Simulation summary

formula  symmetry  system  theory  remark  result
orthorhombic Cu2CoSnS4  Fmm2, #42  -  DFT-PBEsol  -  formation energy -0.34 eV/atom
trigonal Cd2ZnS2Se  P3m1, #156  +2.25% [0001]/[1-100] shear strain  HSE06@PBE  -  theoretical band gap 1.43 eV
CeFeIrP2  I-4m2  -  DFT-PBE  -  volume 16.0 Å³/atom
cubic Ni4TiGeO8  F-43m, #216  -  rigid-ion Morse (force field)  not the ground state; without LO-TO splitting  highest zone-center phonon 865 cm-1
tetragonal Sr2HfRuO6  P4/mmm, #123  +1.5% isotropic strain within the (110) plane  DFT-PBE  -  strain normal to the (110) plane -0.666 %
tetragonal Cu2Zn  I4/mmm, #139  -  DFT-r2SCAN  -  theoretical band gap 0.00 eV
MoTe2  -  sheet  DFT-PBEsol  -  lattice constant a 3.359 Å; lattice constant b 6.318 Å; mean distance to the nearest neighbour 2.710 Å; height between the outermost atoms 4.101 Å; shortest distance from Mo to its first shell of neighbours 2.673 Å; longest distance from Mo to its first shell of neighbours 2.864 Å
orthorhombic YIn7N8  Cmmm, #65  -  SevenNet-0 (machine-learned potential)  -  lowest optical phonon at the zone centre (negative if imaginary) 96.00 cm⁻¹